Compound, Space group, Case, Method, Remark, Result
the reaction HCOOH* → HCO* + OH* on Mo(111), -, -, harmonic transition-state theory on r2SCAN+rVV10//rev-vdW-DF2, the same calculation in rev-vdW-DF2 missed its lab check on barriers, "log10 of the forward rate constant in s⁻¹ at 200 °C 12.1; log10 of the forward rate constant in s⁻¹ at 300 °C 12.3; log10 of the forward rate constant in s⁻¹ at 400 °C 12.4; log10 of the reverse rate coefficient in s⁻¹ per surface site at 300 °C, for unit coverages of the reacting species 3.7; log10 of the reactive sticking probability at 300 °C 0.0"
a-InGaZnO (In:Ga:Zn = 1:4:1), -, "O atom (bonded to 2 Ga and 1 Zn; 2.56 Å from the defect) at an O vacancy holding two H (charge 0; as two H on metals; the missing O was bonded to 1 In and 2 Ga; nearest metals Ga at 2.1 Å, Ga at 2.4 Å, In at 2.5 Å, Ga at 2.9 Å and Ga at 3.3 Å)", r²SCAN, not checked against measurements; a learned potential made the glass; with the core hole its sign may differ, O 1s XPS binding energy shift (initial-state approximation) referenced to the mean of all O sites in the defect-free film -0.35 eV; initial-state ΔBE(O 1s) vs. the same atom without the defect -0.37 eV
HfO2/SiO2 gate stack on Si(110), -, Si atom (bonded to 3 O at 1.61 to 1.67 Å and 1 Si at 2.31 Å; 1.3 Å from the defect's centre; 1.4 Å into the amorphous SiO2 from the SiO2/HfO2 interface nearest the channel's upper face) at an O vacancy (charge 0; 2.5 Å into the amorphous SiO2 from the Si/SiO2 interface at the channel's upper face) in a stack, HSE06, one small model of the interface, Si IAO charge (ground state) 1.34 e
orthorhombic zirconium disilicide, Cmcm, Zr-rich by 0.2 at.%, PBEsol + transition-state theory with r2SCAN vibrations, the same calculation in r2SCAN missed its lab check on diffusion in compounds; a lower path may exist, activation energy for net-transport (non-tracer) diffusion of Si along the c axis at 300 °C 0.55 eV; log10 of the mass-transport (non-tracer) diffusion coefficient of Si along the c axis in cm²/s at 100 °C -11.3; log10 of the mass-transport (non-tracer) diffusion coefficient of Si along the c axis in cm²/s at 300 °C -8.7; log10 of the mass-transport (non-tracer) diffusion coefficient of Si along the c axis in cm²/s at 400 °C -8.0